First-principles data

Calculations on Ba on Zr's site in monoclinic ZrO2 (space group P21/c) (charge -1, spin 1/2, about C1 symmetry, nucleus: Zr with 7 O at 2.05 to 2.23 Å, 2.19 Å from the atom with the most spin) with PBEsol on HSE06 geometries (remark: this charge is never the stable one; the isotropic part lacks core polarization) yield a b(⁹¹Zr) (axial hf coupling, A∥ = a + 2b) of 0.23 MHz.

With hybrid DFT (HSE06), we obtain for H in an interstitial position complexed with Ti on the Hf site (H_i–Ti_Hf) in ordered Hf0.5Zr0.5O2 (space group Pc) (polar orthorhombic phase, Hf and Zr in alternate (001) planes, charge 0, spin 1/2, about C1 symmetry, nucleus: Zr with 7 O at 2.04 to 2.26 Å, 3.33 Å from the atom with the most spin) (remark: hardly checked against measurements for such a metal; the isotropic part lacks core polarization) a b(⁹¹Zr) (axial hf coupling, A∥ = a + 2b) of 0.20 MHz.